[HISS + transition-state theory with a kT/h prefactor] a regular O atom near the interface of amorphous HfO2 on amorphous InGaZn4O7, 5.5 Å into the amorphous HfO2 from interface 2, total charge +1, reaction: among the atoms of O-H, a step that breaks O-H, O-Hf, Hf-H and Hf-O and forms Ga-O, O-Hf, O-Hf, Hf-O, Hf-O, Hf-O and O-H (remark: one path at one site in one model; a more direct path may be much lower; an end point may not be fully relaxed; not checked against measurements): log10 of the zero-point-corrected forward rate per second (at 125 °C) = 9.4, log10 of the zero-point-corrected forward rate per second (at 400 °C) = 11.0, log10 of the zero-point-corrected reverse rate per second (at 125 °C) = -7.6, log10 of the zero-point-corrected reverse rate per second (at 400 °C) = 1.0
[HISS + transition-state theory with a kT/h prefactor] Si•(Si₂Ge) dangling bond near the HfO2/SiO2/Si0.5Ge0.5(001) interface with the Si0.5Ge0.5 held to the Si in-plane lattice, 0.6 Å into the Si0.5Ge0.5 from interface 4, the lower (001) face of Si0.5Ge0.5 against SiO2, total charge 0, reaction: Si• + H2 → Si-H + H (remark: one path at one site in one model; the released atom ends up bonded, not free; more than one step, with one saddle converged; the same calculation in HSE06 missed its lab check): log10 of the zero-point-corrected forward rate per second (at 125 °C) = 1.3, log10 of the zero-point-corrected forward rate per second (at 400 °C) = 6.3
[HSE06 + transition-state theory with a kT/h prefactor] SiO2 on Si0.75Ge0.25(001) strained to Si, Si dangling bond (backed by two Si and one Ge, a model of the Pb1 centre) near the interface, 1.0 Å into the Si0.75Ge0.25 from interface 1, total charge 0, reaction: Si• + HF → Si-F + H (remark: one path at one site in one model; a route with other bond changes is lower; an end point may not be fully relaxed; more than one step, with one saddle converged; the path dips below its start; not checked against measurements): log10 of the zero-point-corrected forward rate per second (at 125 °C) = -8.3, log10 of the zero-point-corrected forward rate per second (at 400 °C) = 0.6
[RPBE + transition-state theory with a kT/h prefactor] an O vacancy near the interface of Al2O3 on Ge(001), 0.4 Å into the amorphous Al2O3 from interface 1, the upper (001) face of Ge against Al2O3, total charge 0, reaction: among the atoms of the O vacancy + H2, a step that breaks Ge-H, Ge-H and Al-O and forms Ge-H, Ge-H, Ge-O, O-Al, Al-O and Al-H (remark: one path at one site in one model; a more direct path may be much lower; not checked against measurements): log10 of the zero-point-corrected forward rate per second (at 125 °C) = 4.3, log10 of the zero-point-corrected forward rate per second (at 400 °C) = 8.1, log10 of the zero-point-corrected reverse rate per second (at 125 °C) = 6.1, log10 of the zero-point-corrected reverse rate per second (at 400 °C) = 9.1
[HSE06 + transition-state theory with a kT/h prefactor] dangling bond on an N atom bonded to two Si, near the Si3N4–Si(001) interface, 3.3 Å into the amorphous Si3N4 from interface 1, total charge 0, reaction: N-H + H′2 → N-H′ + HH′ (remark: one path at one site in one model; not checked against measurements): log10 of the zero-point-corrected forward rate per second (at 125 °C) = -23.3, log10 of the zero-point-corrected forward rate per second (at 400 °C) = -8.3, log10 of the zero-point-corrected reverse rate per second (at 125 °C) = -27.0, log10 of the zero-point-corrected reverse rate per second (at 400 °C) = -10.5
[HISS + transition-state theory with a kT/h prefactor] an O vacancy near the interface of amorphous HfO2 on amorphous In2O3, 2.0 Å into the amorphous HfO2 from interface 1, total charge +1, reaction: H in the O vacancy → the vacancy + H on a nearby anion (remark: one path at one site in one model; not checked against measurements): log10 of the zero-point-corrected forward rate per second (at 125 °C) = -8.2, log10 of the zero-point-corrected forward rate per second (at 400 °C) = 0.6
[HSE06 + transition-state theory with a kT/h prefactor] an O vacancy near the interface of amorphous SiO2 on amorphous InGaZnO4, 5.9 Å into the amorphous SiO2 from interface 2, total charge +1, reaction: Si-H-Si → Si-Si + H on a nearby anion (remark: one path at one site in one model; not checked against measurements): log10 of the zero-point-corrected forward rate per second (at 125 °C) = -13.9, log10 of the zero-point-corrected forward rate per second (at 400 °C) = -2.7, log10 of the zero-point-corrected reverse rate per second (at 125 °C) = -9.4, log10 of the zero-point-corrected reverse rate per second (at 400 °C) = 0.0
[r²SCAN + transition-state theory with a kT/h prefactor] an O vacancy near the interface of amorphous Al2O3 on amorphous InGaZnO4, 0.4 Å into the amorphous Al2O3 from interface 2, total charge +2, reaction: H in the O vacancy + H on a nearby anion → the vacancy + H2 (remark: one path at one site in one model; not checked against measurements): log10 of the zero-point-corrected forward rate per second (at 125 °C) = -5.1, log10 of the zero-point-corrected forward rate per second (at 400 °C) = 2.5
[HISS + transition-state theory with a kT/h prefactor] near-interface regular oxygen atom, a-Al2O3 on a-InGaZn4O7, 0.1 Å into the amorphous Al2O3 from interface 1, total charge +1, reaction: O-H → H on another O, sought towards the channel's middle (remark: one path at one site in one model; not checked against measurements): log10 of the zero-point-corrected forward rate per second (at 125 °C) = 9.7, log10 of the zero-point-corrected forward rate per second (at 400 °C) = 11.2, log10 of the zero-point-corrected reverse rate per second (at 125 °C) = 9.7, log10 of the zero-point-corrected reverse rate per second (at 400 °C) = 11.2
[r²SCAN+rVV10 + transition-state theory with a kT/h prefactor] regular Si-O bond near the interface of HfO2/SiO2 on Si(001), 1.7 Å into the amorphous SiO2 from interface 1, the upper (001) face of Si against SiO2, total charge 0, reaction: among the atoms of Si-O + H2O, a step that breaks Hf-O and O-H and forms O-H and Si-O (remark: one path at one site in one model; a more direct path may be much lower; not checked against measurements): log10 of the zero-point-corrected forward rate per second (at 125 °C) = -24.3, log10 of the zero-point-corrected forward rate per second (at 400 °C) = -8.9, log10 of the zero-point-corrected reverse rate per second (at 125 °C) = 5.6, log10 of the zero-point-corrected reverse rate per second (at 400 °C) = 8.8
[RPBE + transition-state theory with a kT/h prefactor] O dangling bond (backed by one Si) near the interface of SiO2 on Si(001), 3.8 Å into the amorphous SiO2 from interface 1, total charge 0, reaction: O-H → bare O + H on a nearby anion (remark: one path at one site in one model; a route with other bond changes is lower; not checked against measurements): log10 of the zero-point-corrected forward rate per second (at 125 °C) = -16.7, log10 of the zero-point-corrected forward rate per second (at 400 °C) = -4.4, log10 of the zero-point-corrected reverse rate per second (at 125 °C) = 10.1, log10 of the zero-point-corrected reverse rate per second (at 400 °C) = 11.5
[HISS + transition-state theory with a kT/h prefactor] a regular O atom near the interface of amorphous Al2O3 on ZnO(11-20), 0.5 Å into the amorphous Al2O3 from interface 1, total charge +1, reaction: O-H → H on another O, sought towards the channel's middle (remark: one path at one site in one model; not checked against measurements): log10 of the zero-point-corrected forward rate per second (at 125 °C) = 9.0, log10 of the zero-point-corrected forward rate per second (at 400 °C) = 10.8